First-principles data

EAM (force field) run on Pd8Cu (I4/mmm) finished: bulk modulus K = 189 GPa
r2SCAN meta-GGA run on cubic ReAl12 (Im-3) finished: average volume per atom = 16 Å³/atom
HSE06 hybrid DFT run on Mg5Sc4 (I4/mmm), (100) surface, 9.4 Å film finished: calculated VBM–CBM gap = 0.0 eV
r2SCAN meta-GGA run on Nb2W2Mo3C7 (P3m1), Ag substituting for Mo (site 2 of 3), 16.7% Ag finished: unit-cell edge length a = 2.970 Å, lattice parameter c = 19.95 Å, volume change per atom = 1.788 %
WC run on Au6Ag5In, (001) film, about 12 Å thick ({110} on the underlying tetragonal axes), with Cu for the outermost Au (remark: doubtful) finished: near-Fermi-level density of states (DOS, window half-width ≈ 0.2 eV) = 0.306 states/eV per atom
mBEEF run on tetragonal ZrAuCu(100) (I4mm), 8.5 Å thick layer finished: calculated VBM–CBM gap = 0.0 eV
HSE06 hybrid DFT run on Mg5P8 (C2/m), neutral Mg-on-P antisite (site 1 of 3), 26-atom cell, P-rich (remark: doubtful: it includes the strain energy of another functional's geometry) finished: ΔE_f = 4.4 eV
r2SCAN meta-GGA run on tetragonal MgGa2Te4 (I-4), Ca dopant on a Mg site (Ca_Mg), sublattice concentration 1/5 finished: calculated maximum bandgap in the neighbourhood of the Fermi energy = 1.886 eV, calculated occupied-unoccupied gap = 1.886 eV
HSE06 hybrid DFT run on Zr3Sn, (001)-oriented slab, t ≈ 10 Å, outermost Sn atoms replaced with Al finished: near-Fermi-level density of states (DOS, window half-width ≈ 0.2 eV) = 0.870 states/eV per atom
r²SCAN+D3(BJ) run on triclinic PtBr2I2 (P-1) finished: unit-cell edge length a = 6.769 Å, cell length b = 7.231 Å, lattice parameter c = 7.231 Å
r2SCAN meta-GGA run on Ga2Al3BN6 (R3), Fe substituting for Ga (site 2 of 2), 1 in 8 finished: substitution energy = 1.6 eV
HSE12 run on LaCu3Ge2 (P63/mmc), (10-10) surface, 7.1 Å film finished: calculated VBM–CBM gap = 0.0 eV